Simulation summary

We ran r2SCAN meta-GGA on TaRh₅ (#65) and found that its Debye temperature derived from elastic moduli is 456.6 K.
When Ru₂NiSn₃ (#65) is calculated with DFT (PBEsol), the Debye temperature derived from elastic moduli is 354.9 K.